| formula | system | theory | remark | result |
|---|---|---|---|---|
| P in fcc Ir: grain-boundary diffusion, Σ9 (221)[1$\bar{1}$0] symmetric tilt | - | r2SCAN meta-GGA | this method missed its lab check | Q along [1$\bar{1}$0] (formation + migration) 0.83 eV; Q along [11$\bar{4}$] (formation + migration) 3.04 eV; activation energy in the easiest direction minus the bulk value -1.30 eV; activation energy in the easiest direction minus the bulk value, plus the segregation energy -3.41 eV |
| Si(111), with one OH on each top Si atom | ordered monolayer of the aminosilane C8H21NSi (O-H* + R-SiMe2(NMe2) → O-SiMe2R* + HNMe2, R = butyl), packing density 3.13 molecules/nm², 2 per supercell | rev-vdW-DF2 | not checked against measurements | ΔE$_{rxn}$ per molecule (vs uncoated surface + gas, negative if favourable) -0.69 eV; monolayer formation energy per unit area from the uncoated surface and the gas (negative if favourable) -2.2 eV/nm² |